Computed values

PdGeO4 (C2/m), native Ge interstitial, host decomposition products as atomic reservoirs / r2SCAN+rVV10 with HSE06 band edges (remark: further charges may be stable) / formation energy at the VBM for charge state +4: -4.82 eV / formation energy at the VBM for charge state +3: -3.55 eV